Computed values

SiO2 (amorphous, 4.1 surface OH per nm²), surface O atom (bonded to Si, and to Zr of the adsorbate; 0.5 Å below the adsorbate-free surface's top heavy atom; one of 2 alike) beside the adsorbed product of the step O-H* + O-ZrCl3* → (O)2ZrCl2* + HCl (earlier: ZrCl4 binds at O-H and loses Cl as HCl), areal coverage of 0.69 per square nanometer / r²SCAN+rVV10 (remark: one small patch, and a learned potential made the glass; the surface is metastable, as it has a lower form; the product may have lower forms) / oxygen–silicon bond length: 1.62 Å / O–Zr(ads) bond length: 1.91 Å
OH/H-terminated Si(100)-(2×1) (one of each per dimer, all OH on the same side of the dimer row), surface O atom (bonded to Si, and to Mo of the adsorbate; level with the adsorbate-free surface's top heavy atom) beside the adsorbed product of the step O-H* + MoO2Cl2 → O-MoO2Cl* + HCl, areal coverage of 0.85 per square nanometer / r²SCAN+rVV10 (remark: the product may have lower forms) / oxygen–silicon bond length: 1.68 Å / O–Mo(ads) bond length: 1.86 Å